Computed values

Q: What does rev-vdW-DF2 give for the band of the symmetric N-H stretch of hydrogen-bonded NH2 bonded to Si (one mode per cell) at the reacting site after the step N-H* + RuCp2 → N-Ru(C5H5)* + CpH on NH₂/NH-terminated β-Si₃N₄(0001) (6.0 NH₂ nm⁻², 6.0 NH nm⁻²) (1.5 nm² cell) (remark: not checked against measurements; the product may have lower forms)?
A: The infrared intensity (per cell, field normal to the surface) is 0.9 km/mol.

Task: estimate the r2SCAN+rVV10 result for the band of the O-H stretch of OH bonded to Si (one mode per cell) at the reacting site after the step Ru(chd)(CO)3 → Ru(chd)(CO)2* + CO (chd = 1,3-cyclohexadiene) on α-cristobalite SiO₂(101) surface with 4.9 single silanol groups per nm² (1.6 nm² cell) (remark: not checked against measurements; the product may have lower forms).
Answer: infrared intensity (per cell, field normal to the surface) 13 km/mol

Q: What does DFT-PBEsol give for the band of the Mo-F stretch of F bonded to Mo (the higher in wavenumber of 2 such; one mode per cell) at the reacting site after the step O-H* + MoF6 → O-MoF5* + HF on hydroxyl-covered (0001) face of alpha-Al₂O₃ with 15.3 bridged OH groups/nm² (1.4 nm² cell) (remark: not checked against measurements; the product may have lower forms; rough, from few k-points)?
A: The infrared intensity (per cell, summed over both in-plane directions) is 41 km/mol.

Task: estimate the rev-vdW-DF2 result for the band of the bend of OH bonded to Ga and In (mixed with the antisymmetric deformation of SiH3 bonded to O; umbrella of SiH3 bonded to O; the higher in wavenumber of 2 such; one mode per cell) at the reacting site after the step O-H* + SiH3(NiPr2) → O-SiH3* + HNiPr2 on InGaZnO₄ (amorphous, surface OH: 6.9 nm⁻²) (1.2 nm² cell) (remark: not checked against measurements; one small patch, and a learned potential made the glass; the product may have lower forms).
Answer: infrared intensity (per cell, field normal to the surface) 21 km/mol

Q: What does rev-vdW-DF2 give for the band of the antisymmetric stretch of H bonded to Mo and Si (mixed with the symmetric stretch of H bonded to Mo and Si; the lower in wavenumber of 2 such; one mode per cell) at the reacting site before the step SiH2Cl* → SiH2* + Cl* (earlier: SiH2Cl2 dissociates at its bond to Cl) on Mo(110) (clean) (1.1 nm² cell) (remark: not checked against measurements)?
A: The infrared intensity (per cell, field normal to the surface) is 1.6 km/mol.

Q: What does r2SCAN+rVV10 give for the band of the Ga-N stretch of NH2 bonded to Ga (mixed with the antisymmetric Ga-N stretch of NH bonded to three Ga; 6 modes per cell) on (101̄0) surface of GaN with one NH₂ group bonded to each outermost gallium and one hydrogen atom to each outermost nitrogen (1.0 nm² cell) (remark: not checked against measurements)?
A: The infrared intensity (per cell, field normal to the surface) is 110 km/mol.

Q: What does DFT-PBEsol give for the band of the Hf-O stretch of OH bonded to Hf (one mode per cell) at the reacting site before the step O-H* + MoOCl4 → O-MoOCl3* + HCl on hydroxylated monoclinic HfO2(-111), with 2.3 terminal OH and 2.3 bridging OH per nm² (1.3 nm² cell) (remark: not checked against measurements; other bonds also changed, which the equation doesn't show; less sure, as it couples to atoms that were held)?
A: The infrared intensity (per cell, field normal to the surface) is 22 km/mol.

Task: estimate the rev-vdW-DF2 result for the band of the rock of SiH3 bonded to Ge (2 modes per cell) at the reacting site before the step SiH3* → SiH* + H2(g) (at two bonded surface atoms (Ge-SiH3 and Ge-H)) on otherwise H-terminated Ge(110) (1.4 nm² cell) (remark: not checked against measurements).
Answer: infrared intensity (per cell, field normal to the surface) 1.8 km/mol

Q: What does rev-vdW-DF2 give for the band of the bend of CH bonded to two C and Ru (mixed with the C-C stretch of CH bonded to two C and Ru; C-C stretch of CH2 bonded to two C; the highest in wavenumber of 6 such; one mode per cell) at the reacting site after the step Ru(EtCp)2 → C14H17Ru* + H* (Ru(EtCp)2 dissociates at a C-H bond of an ethyl's CH3) on Ir(111) with 0.25 ML of O in fcc hollows, (2×2) (1.0 nm² cell) (remark: not checked against measurements; the product may have lower forms)?
A: The infrared intensity (per cell, field normal to the surface) is 0.4 km/mol.

Q: What does DFT-PBEsol give for the band of the Si-H stretch of SiH bonded to three Si (one mode per cell) at the reacting site before the step Br* + H* → HBr(g) (at the two atoms of one dimer (Si-Br and Si-H)) on otherwise uncovered (001) face of silicon in its 2×1 reconstruction (2.4 nm² cell) (remark: not checked against measurements)?
A: The infrared intensity (per cell, field normal to the surface) is 8.5 km/mol.

Task: estimate the rev-vdW-DF2 result for the band of the symmetric Mo-O stretch of O bonded to Ga and Mo (mixed with the Ga-O stretch of O bonded to Ga and Mo; one mode per cell) at the reacting site after the step MoO2Cl2 → MoO2Cl* + Cl* on pristine β-Ga₂O₃(010) (1.4 nm² cell) (remark: not checked against measurements; other bonds also changed, which the equation doesn't show; the product may have lower forms).
Answer: infrared intensity (per cell, field normal to the surface) 53 km/mol

Task: estimate the r2SCAN+rVV10 result for the band of the Ru-C stretch of C bonded to O and Ru (2 modes per cell) at the reacting site after the step W(CO)5* → W(CO)4* + CO* (earlier: W(CO)6 dissociates at its bond to CO) on bare Ru(0001) (1.0 nm² cell) (remark: not checked against measurements; the product may have lower forms).
Answer: infrared intensity (per cell, field normal to the surface) 3.1 km/mol

Task: estimate the rev-vdW-DF2 result for the band of the umbrella of CH3 bonded to Si (3 modes per cell) at the reacting site after the step SiMe3(NMe2) → SiMe3* + NMe2* on Cu(111) (clean) (0.9 nm² cell) (remark: not checked against measurements; the product may have lower forms).
Answer: infrared intensity (per cell, field normal to the surface) 0.6 km/mol

Task: estimate the rev-vdW-DF2 result for the band of the skeletal bend at C bonded to O and Ru (mixed with the skeletal bend at Ru bonded to three Al and six C; the 3rd highest in wavenumber of 3 such; one mode per cell) at the reacting site after the step Ru(dmbd)(CO)3 → Ru(dmbd)(CO)2* + CO* (dmbd = 2,3-dimethylbutadiene) on Al(111) (clean) (1.1 nm² cell) (remark: not checked against measurements; the product may have lower forms).
Answer: infrared intensity (per cell, field normal to the surface) 0.0 km/mol

Task: estimate the rev-vdW-DF2 result for the band of the O-H stretch of OH bonded to three Ti (one mode per cell) at the reacting site before the step O-H* + SiMe3(NMe2) → O-SiMe3* + HNMe2 on TiN(111), with a full layer of O in the places of the next N, and H on one O in three (0.9 nm² cell) (remark: not checked against measurements; an idealized termination).
Answer: infrared intensity (per cell, field normal to the surface) 35 km/mol

Q: What does DFT-PBEsol give for the band of the Al-N stretch of N bonded to Al and two C (one mode per cell) at the reacting site after the step Hf(NMe2)4 → Hf(NMe2)3* + NMe2* on bare AlN(10-10) (0.9 nm² cell) (remark: not checked against measurements; the product may have lower forms; less sure, as it couples to atoms that were held; rough, from few k-points)?
A: The infrared intensity (per cell, summed over both in-plane directions) is 130 km/mol.